DFT results

| Compound | Space group | Case | Theory | Remark | Result |
|---|---|---|---|---|---|
| Au7PtTi | No. 44 | - | DFT (LDA) | doubtful: it includes the strain energy of another functional's geometry | formation energy -0.12 eV/atom |
| AlMoO2 | No. 166 | - | mBEEF | - | cell volume per atom 10.9 Å³/atom |
| FeCoAl2 | I41/amd | - | MACE-MPA-0 (machine-learned potential) | - | bulk modulus 174 GPa |
| Hg3CdBe3S7 | No. 160 | - | DFT-PBEsol | doubtful: the gap is so narrow that the bands may be inverted | average electron effective mass 0.09 m0 |
| YbAsO4 (ytterbium orthoarsenate) | No. 141 | +3% uniaxial strain along [001], other dimensions held | HSE12 | 4f levels left out | calculated VBM–CBM gap 6.27 eV |
| C7H7NO2Se4 | No. 14 | on the lattice of C7H7NO2S4 | r2SCAN+D3(BJ) | - | average nearest-neighbour interatomic distance 1.283 Å; average distance from the Se site to its 2 nearest neighbors 1.888 Å |
| Al4Pd5Y | No. 123 | - | MACE-MPA-0 (machine-learned potential) | - | cell volume per atom 15.7 Å³/atom |
| Al2MnGe | No. 63 | spins alternating (100) planes | MS1 | - | cell volume per atom 14.8 Å³/atom |